Calculated properties

tetragonal MnCo4Al5 (101) surface in P4/mmm, no. 123, 11.1 Å film by DFT-PBEsol => magnetic moment 0.36 Bohr magnetons per atom